Calculated properties

Ca₂Y₂Au₃ (space group R-3m), neutral calcium vacancy, 28-atom cell by MVS → electronic density of states near the Fermi level (within about 0.4 eV) 0.763 states/eV per atom
ordered Sn₀.₅Si₁.₅GeC (space group Pm), substitutional niobium on the tin site (site 1 of 2), 1 in 4 by r2SCAN → electronic density of states near the Fermi level (within about 0.4 eV) 0.179 states/eV per atom
Hf₃RhCo₂Al₃ (space group P31m), neutral hafnium vacancy, 27-atom cell by HSE06 → electronic density of states near the Fermi level (within about 0.4 eV) 0.491 states/eV per atom
BaSc₂Pt₂ (space group I4/mmm), neutral scandium vacancy, 25-atom cell by SG4 → electronic density of states near the Fermi level (within about 0.4 eV) 0.691 states/eV per atom